[PBE0-D3(BJ) on r2SCAN+rVV10 geometries] amorphous Si28B6P4O75 (BPSG, 3 B : 2 P : 14 Si), reaction Si-O + CH3OH → Si-OCH3 + H-O of one molecule with one Si-O bond, arithmetic mean across 3 typical bonds (remark: the same calculation in r2SCAN+rVV10 missed its lab check on reaction energies; the glass is a bond-switching model): E(product) − E(empty glass) − E(free molecule) = 0.57 eV
[r2SCAN meta-GGA] amorphous Ga-Zn oxide (Ga:Zn = 1:2), Ga atom (bonded to 4 O; 3.74 Å from the defect) at interstitial H (charge -1; as H on metal; nearest metals Zn at 1.7 Å, Zn at 1.7 Å, Zn at 2.6 Å, Ga at 2.7 Å and Zn at 2.7 Å) (remark: not checked against measurements; a learned potential made the glass; usually not the lowest form at this charge; without the cell's charged background, about 0.2 eV higher per unit of positive charge; with the core hole its sign may differ): initial-state Ga 1s binding energy relative to the average for gallium in the defect-free film = 0.16 eV, initial-state ΔBE(Ga 1s) vs. the same atom without the defect = -0.07 eV
[a mean-field microkinetic model on RPBE//rev-vdW-DF2 (worse than guessing on published processes)] Rh-on-Rh(211) thermal ALD (Rh(hfac)(CO)2 → O2), doses: 10 Pa for 2 s then 100 Pa for 10 s, with 5 s purges, hfac: hexafluoroacetylacetonate (remark: this model missed its lab check; every site acts as a step edge in the model; the precursor already loosens a ligand as it lands; the model has no sink for the precursor's carbon, so any that stays limits growth; crowding rests on a rough rule; saturation is unsure, as dense layers rebuild the surface; no growth of Rh; that may be false, as this functional puts deposition too far uphill): net areal density of Rh atoms added per cycle at 100 °C = 0.00 atoms/nm²
[r2SCAN+rVV10] short-circuited Ag/o-HfO2/Ag heterostructure (polar Pca2_1 phase, all layers (111)-oriented), 6 cation planes thick, fcc Ag strained to fit the film, abrupt single-domain model, P relative to cubic fluorite, planes numbered from the interface P points away from (remark: not checked against measurements; the electrode is strained by up to 7.0%; an electrode reconstructed): out-of-plane polar off-centering of cations relative to anions in cation plane 1 = 0.14 Å, out-of-plane polar off-centering of cations relative to anions in cation plane 2 = 0.14 Å, out-of-plane polar off-centering of cations relative to anions in cation plane 3 = 0.15 Å, out-of-plane polar off-centering of cations relative to anions in cation plane 4 = 0.15 Å, out-of-plane polar off-centering of cations relative to anions in cation plane 5 = 0.14 Å, out-of-plane polar off-centering of cations relative to anions in cation plane 6 = 0.16 Å
[r2SCAN with semicore states] amorphous indium zinc oxide with an atomic In:Zn ratio of 5:1, O atom (bonded to 4 In at 2.09 to 2.51 Å), undefected host, quenched structure no. 6 (remark: such values missed their lab check; a learned potential made the glass): ¹⁷O C_Q = -3.13 MHz
[rev-vdW-DF2] Ir(111), with a quarter layer of O in fcc hollows (2×2), band of the antisymmetric Ru-C stretch of CH bonded to two C and Ru (mixed with the symmetric Ir-C stretch of CH bonded to two C and Ir; skeletal bend at CH bonded to two C and Ru; 2 modes per cell) at the reacting site after the step RuCp2 → Ru(C5H5)* + C5H5*, 1.0 nm² cell (remark: the product may have lower forms): mean length of the bonds involved in the stretch = 2.201 Å
[PBEsol on HSE06 geometries] bixbyite Y2O3, defect pair of an O vacancy and N substituting for O (V_O–N_O), charge +2, spin 1/2, about C1 symmetry, nucleus: N with 4 Y at 2.21 to 2.89 Å, part of the defect and with the most spin: a_iso(¹⁴N) = 14.5 MHz, ¹⁴N dipolar HFCC A_dip (A∥ = A_iso + 2A_dip) = 32.4 MHz, ¹⁴N NQCC = 5.54 MHz, spin density integrated over the atom's Voronoi cell = 0.791 electrons
[r2SCAN with semicore states] amorphous phase of In-Ga-Zn-O with 1:2:1 cation stoichiometry, O atom (bonded to 2 Ga and 1 Zn at 1.84 to 2.33 Å), undefected host, quenched structure no. 7 (remark: such values missed their lab check; a learned potential made the glass): ¹⁷O C_Q = 5.08 MHz